First-principles data

1. fluorinated monoclinic ZrO2(-111), with 18.0 F per nm², ligand transfer F* + Ga(NMe2)3 → NMe2* + GaF(NMe2)2, which hands NMe2 to a top Zr atom (originally bonded to 5 F and 3 O), 1.33 nm² cell: rev-vdW-DF2//r²SCAN+rVV10 (remark: not checked against measurements; the starting site has a lower form; the surface is metastable, as it has a lower form) adsorption energy of the reactant in the initial state, negative when bound -0.89 eV, energy change of reaction, separated reactants to products after desorption 0.31 eV, reaction energy with products still adsorbed, relative to the separated reactants -1.01 eV, desorption energy of the product molecule 1.32 eV, energy of reaction from isolated reactants to desorbed products, with the surface in its most stable structure found 0.18 eV
2. isolated neutral Ga–Ba diatomic system, lowest electronic state found, relative to the separate atoms: scalar-relativistic r²SCAN (remark: not checked against measurements) energy relative to the separated atoms at R = 2.2 Å 1.288 eV, energy relative to the separated atoms at R = 2.4 Å -0.211 eV, energy relative to the separated atoms at R = 2.6 Å -1.003 eV
3. a-Si₃N₄ surface bearing 4.3 NH₂ groups and 4.3 NH groups per nm², dichlorobis(cyclopentadienyl)hafnium adsorbed on a full inhibitor layer of acetylacetone (enol) (bound by Hacac + NH2* → C5H7O2* + NH3; 3.4 per nm²), less one molecule per cell,, 1.16 nm² cell, gas at 10 Pa: transition-state theory on r²SCAN+rVV10 (remark: not checked against measurements; one patch of a glass that a learned potential made; the slab has a lower form; with estimated vibrations) base-10 logarithm of the equilibrium fractional coverage of the intact adsorbate at 250 °C, without reactions -5.4
4. gas-phase reaction NiHI → Ni + HI: PBE0-D3(BJ) (remark: not checked against measurements; the saddle lies below the separated products) enthalpy of activation at 298 K (one step) 145.3 kJ mol⁻¹, activation entropy ΔS‡ at T = 298 K and p = 1 bar for a single step -8 J/(mol K)
5. perovskite cell of 8 SrTiO₃ units with 6 of its strontium atoms replaced by barium, one quasi-random cell, stress-free, space group Cm: PBEsol (remark: not checked against measurements) softest optical mode frequency at Γ (40 atoms per cell, LO-TO splitting not included) 95 cm^-1, maximum zone-center optical frequency ω_max for the 40-atom cell excluding LO-TO splitting 784 cm^-1
6. non-crystalline In–Ga–Zn oxide with [In]:[Ga]:[Zn] = 4:2:3, In atom (bonded to 6 O; 2.78 Å from the defect) at interstitial H (charge -1; as a hydroxyl; nearest metals In at 2.6 Å, In at 2.7 Å, In at 2.8 Å, In at 2.8 Å and Zn at 3.1 Å): r²SCAN (remark: such values missed their lab check, which had only other elements; a learned potential made the glass; it may ionize in a larger cell; metals trap two of the electrons, and in HSE06 such forms are almost never as stable as charge +1; includes a lasting rearrangement of the glass) QCC C_Q for In-115 144 MHz, EFG tensor asymmetry 0.61
7. a-Al₂O₃ slab with 7.2 surface OH per nm², MoOCl4 adsorbed on a full inhibitor layer of (dimethylamino)trimethylsilane (bound by SiMe3(NMe2) + H* → SiC3H9* + C2H7N; 2.7 per nm²), 1.11 nm² cell: HSE06-D3(BJ)//r²SCAN+rVV10 (remark: not checked against measurements; one patch of a glass that a learned potential made; the slab has a lower form) molecular adsorption energy (negative if bound) -0.87 eV
8. clean p(2×2)-reconstructed Si(100) surface with asymmetric (buckled) dimers after uptake of 1.7 HF/nm², removal of one surface atom as SiF(g), 1.18 nm² cell: RPBE//r²SCAN+rVV10 (remark: not checked against measurements; an upper bound) lowest removal energy found among the sites, with any ligands supplied by the surface 5.34 eV